Simulation summary

Calculations on IrPTe in Pmn2₁ (temperature: 300) with Boltzmann equation in PET-MAD, on a structure that the potential relaxed and DFT didn't yield a share of the lattice thermal conductivity that is tunnelling between modes at 300 K by the Boltzmann equation in a learned potential of 0.04 %, a share of the heat-carrying phonons' scattering that is by four-phonon collisions at 300 K by the Boltzmann equation in a learned potential of 3.9 %, a free path beyond which half of the heat is carried at 300 K by the Boltzmann equation in a learned potential of 134.6 nm, a lattice thermal conductivity along a at 300 K by the Boltzmann equation in a learned potential of 45.51 W/(m K), a lattice thermal conductivity along b at 300 K by the Boltzmann equation in a learned potential of 30.78 W/(m K) and a lattice thermal conductivity along c at 300 K by the Boltzmann equation in a learned potential of 37.82 W/(m K).

With Boltzmann equation in PET-MAD, on a structure that the potential relaxed and DFT didn't, we obtain for the cesium zinc indium phosphide CsZnIn₂P₃ in Ama2 (temperature: 300) a share of the lattice thermal conductivity that is tunnelling between modes at 300 K by the Boltzmann equation in a learned potential of 2.75 %, a share of the heat-carrying phonons' scattering that is by four-phonon collisions at 300 K by the Boltzmann equation in a learned potential of 22.5 %, a free path beyond which half of the heat is carried at 300 K by the Boltzmann equation in a learned potential of 101.7 nm, a lattice thermal conductivity along a at 300 K by the Boltzmann equation in a learned potential of 6.07 W/(m K), a lattice thermal conductivity along b at 300 K by the Boltzmann equation in a learned potential of 4.54 W/(m K) and a lattice thermal conductivity along c at 300 K by the Boltzmann equation in a learned potential of 4.82 W/(m K).

With Boltzmann equation in PET-MAD, on a structure that the potential relaxed and DFT didn't, we obtain for the zinc tantalum nitride Zn₂TaN₃ in Imm2 (temperature: 300) a share of the lattice thermal conductivity that is tunnelling between modes at 300 K by the Boltzmann equation in a learned potential of 0.31 %, a share of the heat-carrying phonons' scattering that is by four-phonon collisions at 300 K by the Boltzmann equation in a learned potential of 6.3 %, a free path beyond which half of the heat is carried at 300 K by the Boltzmann equation in a learned potential of 141.5 nm, a lattice thermal conductivity along a at 300 K by the Boltzmann equation in a learned potential of 55.13 W/(m K), a lattice thermal conductivity along b at 300 K by the Boltzmann equation in a learned potential of 37.03 W/(m K) and a lattice thermal conductivity along c at 300 K by the Boltzmann equation in a learned potential of 41.04 W/(m K).

Calculations on Li6BeCl8 in F-43m (temperature: 300) with Boltzmann equation in PET-MAD, on a structure that the potential relaxed and DFT didn't yield a share of the lattice thermal conductivity that is tunnelling between modes at 300 K by the Boltzmann equation in a learned potential of 24.00 %, a share of the heat-carrying phonons' scattering that is by four-phonon collisions at 300 K by the Boltzmann equation in a learned potential of 10.0 %, a free path beyond which half of the heat is carried at 300 K by the Boltzmann equation in a learned potential of 8.4 nm, a lattice thermal conductivity along a at 300 K by the Boltzmann equation in a learned potential of 1.16 W/(m K), a lattice thermal conductivity along b at 300 K by the Boltzmann equation in a learned potential of 1.16 W/(m K) and a lattice thermal conductivity along c at 300 K by the Boltzmann equation in a learned potential of 1.16 W/(m K).